Calculated properties

Crystal  Symmetry  System  Theory  Remark  ²⁷Al isotropic hyperfine coupling constant [MHz]  ²⁷Al anisotropic hyperfine constant b (A∥ = a + 2b) [MHz]
α-aluminium oxide  R-3c, rhombohedral  nitrogen in an interstitial position, charge +1, spin 1, about C1 symmetry, nucleus: Al with 5 O at 1.78 to 2.00 Å and 1 N at 1.90 Å, 1.9 Å from the atom with the most spin  DFT-HSE06  a lower, rearranged state exists; the ground state is unsure; the isotropic part lacks core polarization  23.4  5.02
wurtzite aluminium nitride  -  hydrogen in an interstitial position paired with a nitrogen monovacancy, charge +1, spin 1/2, about C1 symmetry, nucleus: Al with 3 N at 1.85 to 1.89 Å, with the most spin  DD-PBE0 on HSE06 geometries  this charge is never the stable one; the isotropic part lacks core polarization  240  22.6